With BEEF-vdW on rev-vdW-DF2 geometries, we obtain for an ordered monolayer of the carboxylic acid C13H26O2 (R-COOH → RCOO* + H*, R = dodecyl, H* on a surface anion) on bare tetragonal SrTiO3(001), TiO2-ended (remark: this kind of calculation missed its lab check) a packing density with the lowest energy per molecule (out of 3.3 and 4.95) of 3.30 molecules/nm².
With BEEF-vdW on rev-vdW-DF2 geometries, we obtain for an ordered monolayer of the thiol C6H6S (R-SH → RS* + ½ H2, R = phenyl) on bare NiAl(110) (remark: this kind of calculation missed its lab check) a packing density with the lowest energy per molecule (out of 3.46 and 4.33) of 3.46 molecules/nm².
Calculations on an ordered monolayer of the phosphonic acid C8H19O3P (R-PO(OH)2 → RPO3H* + ½ H2, R = octyl) on pristine Cu(110) with rev-vdW-DF2 (remark: this kind of calculation missed its lab check) yield a packing density with the lowest energy per molecule (out of 3.19, 3.72 and 4.46) of 4.46 molecules/nm².
Calculations on an ordered monolayer of the silanetriol C10H7F17O3Si (O-H* + R-Si(OH)3 → O-Si(OH)2R* + H2O, R = 1H,1H,2H,2H-perfluorodecyl) on hydroxylated rutile SnO2(110), with 4.7 terminal OH and 4.7 bridging OH per nm² with rev-vdW-DF2 (remark: this kind of calculation missed its lab check; sensitive to the slab's thickness; the silanes aren't cross-linked) yield a packing density with the lowest energy per molecule (out of 2.33 and 3.11) of 3.11 molecules/nm².
Calculations on an ordered monolayer of the phosphonic acid C18H39O3P (R-PO(OH)2 → RPO3H* + ½ H2, R = octadecyl) on bare θ-TaN(0001), Ta termination with BEEF-vdW on rev-vdW-DF2 geometries (remark: this kind of calculation missed its lab check; at one density or more, a head's P has sunk onto the metal, so it's no plain phosphonate; at one density or more, a packing that reacted further is lower, so the layer may not last; at one density or more, a proton has passed between the heads, so the equation gives their average form) yield a packing density with the lowest energy per molecule (out of 3.36, 3.84 and 4.48) of 3.84 molecules/nm².
Calculations on an ordered monolayer of the amine C8H19N (R-NH2 → RNH2*, R = octyl) on bare wurtzite ZnO(10-10) with r2SCAN+rVV10 on rev-vdW-DF2 geometries (remark: this kind of calculation missed its lab check) yield a packing density with the lowest energy per molecule (out of 2.98, 3.98 and 4.47) of 2.98 molecules/nm².
Calculations on an ordered monolayer of the amine C4H11N (R-NH2 → RNH2*, R = butyl) on bare Ti(0001) with r2SCAN+rVV10 on rev-vdW-DF2 geometries (remark: this kind of calculation missed its lab check; r2SCAN+rVV10's magnetism here may be an artefact; at one density or more, without spin, though the layer may be magnetic) yield a packing density with the lowest energy per molecule (out of 3.85, 4.49 and 5.39) of 3.85 molecules/nm².
With optB88-vdW on rev-vdW-DF2 geometries, we obtain for an ordered monolayer of the carboxylic acid C12H24O2 (R-COOH → RCOO* + ½ H2, R = undecyl) on bare RuAl(110) surface (remark: this kind of calculation missed its lab check; r2SCAN+rVV10's magnetism here may be an artefact) a packing density with the lowest energy per molecule (out of 3.19, 3.99 and 5.32) of 5.32 molecules/nm².
Calculations on an ordered monolayer of the carboxylic acid C7H5F9O2 (R-COOH → RCOO* + H*, R = 1H,1H,2H,2H-perfluorohexyl, H* on a surface anion) on bare AlN(10-10) surface with BEEF-vdW on rev-vdW-DF2 geometries (remark: this kind of calculation missed its lab check) yield a packing density with the lowest energy per molecule (out of 2.16, 2.59 and 3.24) of 3.24 molecules/nm².
With r2SCAN+rVV10 on rev-vdW-DF2 geometries, we obtain for an ordered monolayer of the alkyne C8H6 (R-C≡CH → RCC* + ½ H2, R = phenyl) on pristine Al(111) (remark: this kind of calculation missed its lab check) a packing density with the lowest energy per molecule (out of 3.63, 4.15 and 4.84) of 4.15 molecules/nm².
Calculations on an ordered monolayer of the phosphonic acid C8H19O3P (R-PO(OH)2 → RPO3H* + ½ H2, R = octyl) on bare ZrN(100) surface with rev-vdW-DF2 (remark: this kind of calculation missed its lab check) yield a packing density with the lowest energy per molecule (out of 3.18, 3.82 and 4.77) of 3.18 molecules/nm².
With optB88-vdW on rev-vdW-DF2 geometries, we obtain for an ordered monolayer of the carboxylic acid C3H6O2 (R-COOH → RCOO* + ½ H2, R = ethyl) on pristine Ta(110) (remark: this kind of calculation missed its lab check; at one density or more, a carboxylate has bent over, and binds through its carbon too) a packing density with the lowest energy per molecule (out of 3.72, 4.35 and 5.21) of 3.72 molecules/nm².
Calculations on an ordered monolayer of the phosphonic acid C8H19O3P (R-PO(OH)2 → RPO3H* + H*, R = octyl, H* on a surface anion) on adsorbate-free rutile-type GeO2(110) with optB88-vdW on rev-vdW-DF2 geometries (remark: this kind of calculation missed its lab check; sensitive to the slab's thickness; at one density or more, not every molecule is bonded to the surface; at one density or more, a proton has passed between the heads, so the equation gives their average form) yield a packing density with the lowest energy per molecule (out of 2.8, 3.74 and 4.2) of 2.80 molecules/nm².
Calculations on an ordered monolayer of C6H6O (R-OH → RO* + H*, R = phenyl, H* on a surface anion) on bare α-Al2O3(1-102) with r2SCAN+rVV10 on rev-vdW-DF2 geometries (remark: this kind of calculation missed its lab check) yield a packing density with the lowest energy per molecule (out of 2.74 and 4.11) of 2.74 molecules/nm².
Calculations on an ordered monolayer of the alkyne C20H38 (R-C≡CH → RCC* + ½ H2, R = octadecyl) on pristine Co(0001) with BEEF-vdW on rev-vdW-DF2 geometries (remark: this kind of calculation missed its lab check) yield a packing density with the lowest energy per molecule (out of 3.81, 4.76 and 5.44) of 3.81 molecules/nm².
With r2SCAN+rVV10 on rev-vdW-DF2 geometries, we obtain for an ordered monolayer of the phosphonic acid C11H23O3P (R-PO(OH)2 → RPO3H* + H*, R = undec-10-enyl, H* on a surface anion) on bare (-111)-oriented monoclinic ZrO2 surface (remark: this kind of calculation missed its lab check; at one density or more, a proton has passed between the heads, so the equation gives their average form; at one density or more, protons moved, so the layer isn't quite the equation's product) a packing density with the lowest energy per molecule (out of 2.25 and 4.51) of 2.25 molecules/nm².
Calculations on an ordered monolayer of the carboxylic acid C11H5F17O2 (R-COOH → RCOO* + ½ H2, R = 1H,1H,2H,2H-perfluorodecyl) on pristine Pt(111) with rev-vdW-DF2 (remark: this kind of calculation missed its lab check) yield a packing density with the lowest energy per molecule (out of 2.5, 3 and 3.75) of 3.00 molecules/nm².
With r2SCAN+rVV10 on rev-vdW-DF2 geometries, we obtain for an ordered monolayer of the carboxylic acid C13H26O2 (R-COOH → RCOO* + ½ H2, R = dodecyl) on bare WC(0001), ending in W (remark: this kind of calculation missed its lab check; at one density or more, a carboxylate has bent over, and binds through its carbon too) a packing density with the lowest energy per molecule (out of 3.9, 4.55 and 5.47) of 5.47 molecules/nm².
With r2SCAN+rVV10 on rev-vdW-DF2 geometries, we obtain for an ordered monolayer of the amine C12H27N (R-NH2 → RNH2*, R = dodecyl) on pristine Rh(111) (remark: this kind of calculation missed its lab check) a packing density with the lowest energy per molecule (out of 4.02, 4.6 and 5.36) of 4.02 molecules/nm².
Calculations on an ordered monolayer of the phosphonic acid C6H2F5O3P (R-PO(OH)2 → RPO3H* + ½ H2, R = pentafluorophenyl) on pristine Ir(111) with optB88-vdW on rev-vdW-DF2 geometries (remark: this kind of calculation missed its lab check) yield a packing density with the lowest energy per molecule (out of 2.62, 3.14 and 3.93) of 3.93 molecules/nm².
Calculations on an ordered monolayer of the carboxylic acid C12H25NO2 (R-COOH → RCOO* + H*, R = 11-aminoundecyl, H* on a surface anion) on bare GaN(10-10) surface with rev-vdW-DF2 (remark: this kind of calculation missed its lab check) yield a packing density with the lowest energy per molecule (out of 2.43, 3.04 and 4.06) of 3.04 molecules/nm².